Computed values

* Mg3NiO4 (Pm-3m): LDA (remark: not the ground state) density of states within about 0.4 eV of the Fermi energy 0.205 states/eV per atom
* NbWS3Te (P3m1), In_W defect, 1 in 4: vdW-DF-cx density of states within about 0.4 eV of the Fermi energy 0.615 states/eV per atom
* PtCuAl4 (R-3m), neutral Cu_i defect, 24-atom cell: PBEsol density of states within about 0.4 eV of the Fermi energy 0.321 states/eV per atom
* NbWSe4 (P-6m2): PBE density of states within about 0.4 eV of the Fermi energy 0.390 states/eV per atom
* InCu3O2 (R-3m), Cl substituting for O, 1 in 8: PBE density of states within about 0.4 eV of the Fermi energy 0.179 states/eV per atom
* NbMoS4 (P-6m2): GFN1-xTB (tight binding) density of states within about 0.4 eV of the Fermi energy 0.468 states/eV per atom
* Hf2SSe2Te (Pm), neutral Se vacancy (site 1 of 2), 24-atom cell: rev-vdW-DF2 density of states within about 0.4 eV of the Fermi energy 0.323 states/eV per atom
* ordered Sn0.125Ge0.625Si0.25 (R3m), Sb_Si defect (next to 1 Si and 3 Sn), 25% Sb: r2SCAN density of states within about 0.4 eV of the Fermi energy 0.205 states/eV per atom
* Zr5C2N3 (R-3m), P_C defect, 16.7% P: LDA (remark: doubtful: differences from other cells or methods may come from unequal k-meshes, smearings or other settings) density of states within about 0.4 eV of the Fermi energy 0.281 states/eV per atom
* TiCoSi (P31m), Ga substituting for Si (next to 3 Co and 6 Ti), 1 in 9: LDA density of states within about 0.4 eV of the Fermi energy 0.748 states/eV per atom
* Ba2TaSnO6 (P4/mmm), In_Sn defect, 1 in 4: LDA density of states within about 0.4 eV of the Fermi energy 0.053 states/eV per atom
* zinc-blende Sn0.5Ge0.5, neutral F_i defect, 32-atom cell: PBE (remark: doubtful) density of states within about 0.4 eV of the Fermi energy 0.131 states/eV per atom
* LaIr3B2 (P6/mmm): r2SCAN density of states within about 0.4 eV of the Fermi energy 0.347 states/eV per atom, highest zone-center phonon frequency of the computed cell 682.0 cm^-1
* ordered Zr0.25Ti0.75Si2 (Cm), neutral Si_Ti defect (site 1 of 2), 24-atom cell: PBE density of states within about 0.4 eV of the Fermi energy 0.307 states/eV per atom
* MnFeRh2 (Fm-3m): PBE density of states within about 0.4 eV of the Fermi energy 0.939 states/eV per atom, electron spin polarization in an energy window around EF 1.58 %, largest atomic spin magnetic moment 3.478 Bohr magnetons
* MoSi4C5 (P3m1): PBEsol (remark: doubtful: the average over energy may be far from the value at the Fermi level itself, and can even change the other way) density of states within about 0.4 eV of the Fermi energy 0.236 states/eV per atom
* WTi3O8 (Cmmm): PBEsol (remark: doubtful) density of states within about 0.4 eV of the Fermi energy 0.487 states/eV per atom
* Ag3Cu3Sn2 (Pmm2): PBEsol density of states within about 0.4 eV of the Fermi energy 0.265 states/eV per atom
* Si5C3Ge2 (Cm), neutral Si-on-C antisite (site 1 of 3), 30-atom cell: PBE density of states within about 0.4 eV of the Fermi energy 0.131 states/eV per atom
* WMoN2 (P3m1), neutral Mo-on-W antisite (site 1 of 2), under -2% of biaxial strain in the (0001) plane, 32-atom cell: rSCAN density of states within about 0.4 eV of the Fermi energy 0.362 states/eV per atom
* orthorhombic palladium monogermanide: PBEsol density of states within about 0.4 eV of the Fermi energy 0.273 states/eV per atom
* ordered Mo0.5W0.5B4 (P-1): r2SCAN density of states within about 0.4 eV of the Fermi energy 0.091 states/eV per atom
* Pd2Zn (Pnma), neutral Zn_Pd defect (site 1 of 2), 24-atom cell: PBEsol density of states within about 0.4 eV of the Fermi energy 0.342 states/eV per atom
* Hf4Co7Ge6 (Im-3m), neutral Hf_Co defect (6-fold site), 34-atom cell: LAK density of states within about 0.4 eV of the Fermi energy 0.425 states/eV per atom